crystal & space group & system & method & remark & isotropic hyperfine coupling constant of ¹⁷⁷Hf [MHz] & axial part (A∥ − A_iso)/2 of the ¹⁷⁷Hf hyperfine tensor [MHz] \\
\hline
monoclinic HfO2 & P21/c & Nb_Hf–Sr_Hf center, charge 0, spin 1/2, about C1 symmetry, nucleus: Hf with 7 O at 2.03 to 2.22 Å, 3.08 Å from the atom with the most spin & HSE06 & this charge is never the stable one; the isotropic part lacks core polarization & -7.02 & -0.33 \\